Calculated properties

| formula | symmetry | theory | minimum center-to-center spacing of two waveguides at a wavelength of 532 nm [nm] |
|---|---|---|---|
| Ba₄Zr₃TiO₁₂ | P4/mmm | MPB, on r²SCAN with the gap of HSE06 | 834 |
| Pb4Hf3TiO12 | R3 | MPB, on r²SCAN with the gap of HSE06 | 651 |